First-principles data

Ca2PdZn2 [Immm]
functional: PET-OMat-S (machine-learned potential)
remark: without LO-TO splitting
highest Γ-point phonon frequency: 207 cm⁻¹

SnPb2CGe2 [I-4m2], +3.6% shear strain between [001] and [110]
functional: MACE-MPA-0 (machine-learned potential)
remark: without LO-TO splitting
highest Γ-point phonon frequency: 349 cm⁻¹

AsIn4PSb2 [Amm2]
functional: DFT (PBEsol)
remark: without LO-TO splitting
highest Γ-point phonon frequency: 279 cm⁻¹

Sc3As2 [R-3m]
functional: r2SCAN meta-GGA
remark: without LO-TO splitting
highest Γ-point phonon frequency: 258 cm⁻¹